First-principles data

Crystal; Space group; System; Theory; Remark; Energy relative to the most stable adatom site on the terrace [eV]
aluminum (Al); Fm-3m, #225; foreign In atom on the (111) crystal face, unreconstructed, with the B step (close-packed, with a triangular microfacet), on the vicinal (332) surface with terraces 13.1 Å wide, one In per 8.5 Å of step, with In as an adatom on the terrace, in an fcc hollow; DFT (PBEsol); "not checked against measurements; on a coarse k-mesh"; 0.04